Task: estimate the rev-vdW-DF2 result for BH on Rh(100) (remark: some starts fell apart, so it may be short-lived).
Answer: shortest interfacial B–Rh bond, adsorbate B to surface Rh 2.04 angstrom, shortest interfacial H–Rh bond, adsorbate H to surface Rh 1.73 angstrom and internal B-H bond length of the adsorbate 1.41 angstrom